First-principles data

crystal	system	method	remark	result
RuSb contact on GaN(0001)	-	r2SCAN with HSE06 band edges	this method failed its lab check	electron barrier 0.06 eV; hole barrier 3.09 eV
CaGe2 on AlN(000-1)	-	r2SCAN with HSE06 band edges	this method failed its lab check	electron barrier 1.53 eV; hole barrier 4.08 eV
Si₀.₇₅Ge₀.₂₅/Si(110) heterojunction with Se on an interfacial Ge or Si site	1.19 × 10¹⁴ atoms per square centimeter	HSE06	the alloy is an ordered stand-in	segregation energy (from the interior of Si) -0.06 eV; segregation energy (from the interior of Si0.75Ge0.25) 0.02 eV; partition energy (inside Si0.75Ge0.25 less inside Si) -0.08 eV
cubic CdTe(100)/tetragonal CaHI(001) junction	-	r2SCAN+rVV10	-	work of separation 0.19 J/m²; shortest distance across 3.41 Å; interface dipole 0.26 eV